DFT results

crystal; symmetry; functional; result
C16H14N2O4Zn; P-1; r2SCAN+rVV10; "electron effective mass m_e* at 5° to [110] 28 m_e; electron effective mass m_e* at 10° to [1−10] 44 m_e"
SrAl2O4; C2; r2SCAN; "m_e* (39° from [100]) 0.42 m_e; electron effective mass along the b axis 0.45 m_e; m_e* at 39° from the ab-plane normal 0.47 m_e"
Na2ZnMn2O6; C2/m; r2SCAN+U; "electron effective mass along the b axis 1.8 m_e; m_e* (6° from [100]) 2.6 m_e; m_e* at 6° from the ab-plane normal 4.0 m_e"
Cs2NiAuBr6; I4/mmm; r2SCAN+U+rVV10; "electron effective mass in the ab plane 1.4 m_e; electron mass parallel to the c-axis 3.9 m_e"
Li5Ni5Sn2O12; C2; r2SCAN+U; "electron effective mass along the b axis 2.1 m_e; m_e* (13° from [100]) 30 m_e"
C13H11Cl2CuN3OS; P-1; r2SCAN+rVV10; "effective mass of electrons at an angle of 2° to the crystallographic b axis 6.0 m_e; m_e* at 14° from the ab-plane normal 22 m_e"
SrGdAgTe3; Cmcm; r2SCAN+rVV10; "electron mass parallel to the a-axis 0.47 m_e; electron effective mass along the b axis 1.2 m_e; electron mass parallel to the c-axis 1.4 m_e"
InTaO4; I4_1md; r2SCAN; "electron effective mass in the ab plane 1.1 m_e; electron mass parallel to the c-axis 0.56 m_e"
Sr2Pb2ErCu3O8; P4/mmm; r2SCAN; "electron effective mass in the ab plane 0.70 m_e; electron mass parallel to the c-axis 3.1 m_e"
La4Ti3O8S4; C2; r2SCAN; "electron effective mass along the b axis 0.79 m_e; electron mass parallel to the a-axis 36 m_e"
La6CrO12; R-3; r2SCAN; "electron effective mass in the ab plane 18 m_e; electron mass parallel to the c-axis 12 m_e"
BaYAgF6; P-31c; r2SCAN; "electron effective mass in the ab plane 0.63 m_e; electron mass parallel to the c-axis 0.68 m_e"
C18H16O5; P-1; r2SCAN+rVV10; "m_e* (7° from [100]) 14 m_e; electron effective mass m_e* at 6° to [01−1] 34 m_e"
Pr(SO4)Cl; P2_1/c; r2SCAN; "electron effective mass along the b axis 1.4 m_e; electron effective mass m_e* at 16° to [101] 1.4 m_e; conduction-band effective mass along the [10−1] axis 1.8 m_e"
CdFe2Br8; C2/m; r2SCAN+U+rVV10; "electron effective mass along the b axis 13 m_e; electron mass parallel to the c-axis 18 m_e"
Pb2PaBr8; C2/m; r2SCAN+rVV10; "electron effective mass along the b axis 18 m_e; m_e* (8° from [001]) 41 m_e"